In5GaP6 (C222) by PBE0 => calculated band gap 2.12 eV